Calculated properties

| Compound | Case | Theory | Distance between the Cu-Cu neighbours that the load stretches most (at the highest stress) [Å] | Radius of the largest void, to the nearest nucleus (at the highest stress) [Å] | Largest lateral slip between neighbouring atoms (at the highest stress) [Å] |
|---|---|---|---|---|---|
| Σ5 (210)[001] symmetric tilt grain boundary in fcc Cu | pulled along its normal at 0 K with the lateral lattice held, 30-site bicrystal 3.6 Å across at its narrowest with boundaries 12 Å apart, 520 eV cutoff, strain counted from the clean bicrystal's length | r²SCAN | 3.30 | 2.3 | 0.1 |